DFT results

* α-cristobalite SiO2(101) with 4.9 single silanols per nm², etch step (*O)3Si(NH2) + HF(g) + H2O(g) → (*O)3SiF + H2O(g) + NH3(g) (HF replacing NH2, with H2O as the proton's relay), 1.63 nm² cell: rev-vdW-DF2//r²SCAN+rVV10 (remark: r2SCAN+rVV10 missed its lab check on barriers) barrier height ΔE‡ above the adsorbed pre-reaction complex 0.45 eV, saddle-point energy relative to the separated-reactant asymptote -0.81 eV, reverse barrier from the adsorbed products 0.97 eV, maximum energy increase from any state to any later state along the reaction path, counting desorption 1.26 eV
* wurtzite Al0.67Sc0.33N(0001) capacitor with short-circuited Pt(111) electrodes, 8 cation planes thick, ordered alloy with zigzag chains of the rarer cation, fcc Pt strained to fit the film, abrupt single-domain model, with 1/3 N removed and 1/3 O added for each outermost cation at its top interface, polarized away from the top interface, at the interface that the polarization points toward: r²SCAN+rVV10 (remark: not checked against measurements) interfacial Al–Pt contact density (Al in the film, Pt in the electrode) 10.9 per nm², length of the shortest contact between aluminum in the film and platinum in the electrode 2.52 angstrom, mean contact distance between the film's aluminum and the electrode's platinum atoms 2.72 angstrom, interfacial Sc–Pt contact density (Sc in the film, Pt in the electrode) 14.5 per nm², length of the shortest contact between scandium in the film and platinum in the electrode 2.71 angstrom, mean contact distance between the film's scandium and the electrode's platinum atoms 3.13 angstrom
* F_i in a-In-Ga-Zn-O (In:Ga:Zn = 2:1:3), fluoride-type F with nearest neighbors Zn and In at 1.94 and 2.35 Å, defect in the -1 state: DFT-r2SCAN (remark: a learned potential made the glass) highest harmonic frequency from a partial Hessian of the defect atoms only 387 cm^-1, atoms-in-molecules (AIM) charge on that fluorine atom -0.81 e
* Hf0.5Zr0.5O2:Fe (Pca2₁, 18.8% cation-site substitution, 4.69% of O sites vacant for charge balance), zero stress, single Hf13Zr13Fe6O61 SQS, lowest-energy unconstrained switching path found, 32 f.u. reversed: DFT (LDA) (remark: not checked against measurements; the path passes a structure below both polar states; the saddle is unconfirmed) polarisation switching barrier 24.7 meV per formula unit
* Ir(111), with a quarter layer of O in fcc hollows (2×2), Si atom (in C3H9Si; bonded to 3 C, and to O of the surface) of reacted SiHMe3 (split into C3H9Si (on O) and H (on O)), coverage 0.98 per nm²: r²SCAN ΔSCF on r²SCAN+rVV10 geometries (remark: not checked against measurements; other products may be lower) core-level Si 2p3/2 binding-energy shift (relative to Si bonded to H and 3 C in gaseous SiHMe3, after adding the adsorbate-free surface's work function) 0.56 eV, initial-state part of the Si 2p3/2 shift (relative to Si bonded to H and 3 C in gaseous SiHMe3, after adding the adsorbate-free surface's work function) 2.13 eV, final-state (screening) part of the Si 2p3/2 shift (relative to Si bonded to H and 3 C in gaseous SiHMe3, after adding the adsorbate-free surface's work function) -1.57 eV
* wurtzite-structure Ga0.75Sc0.25N with 8.33% of its cation sites occupied by B, relaxed lattice parameters and positions (zero stress), one Ga32Sc12B4N48 SQS, no configurational averaging: DFT-HSE06 (remark: not checked against measurements) static relative permittivity ε_r normal to c at constant strain 10.69, low-frequency dielectric constant for E ∥ c, clamped cell 12.29
* H2S(ads) on clean Ni(100), intact molecule, surface coverage 1.04 nm^-2: r²SCAN+rVV10 (remark: at best metastable, as a reacted form is lower in r2SCAN+rVV10) surface deformation energy 0.15 eV, E(adsorbate in adsorbed geometry) − E(relaxed free adsorbate) 0.02 eV, ΔE_int of the deformed adsorbate and slab -1.50 eV, nonlocal dispersion contribution to the adsorption energy -0.23 eV, ΔZPVE upon adsorption 0.09 eV, highest harmonic vibrational frequency of the adsorbate 2492 cm^-1
* (0001) surface of β-Si3N4 covered by 6.0 NH2 and 6.0 NH per nm², reaction N-SiH(NMe2)2* + H → N-Si(NMe2)2* + H2 (hydrogen abstraction by a radical; following N-H* + SiH(NMe2)3 → N-SiH(NMe2)2* + HNMe2; the grafted Si is bonded to one NH of the surface), surface supercell of 1.50 nm²: ωB97M-V//r²SCAN+rVV10 with a CCSD(T) cluster correction (remark: not checked against measurements; no saddle was found) energetic span δE, max(E_j − E_i) with state j after state i, desorption included 0.06 eV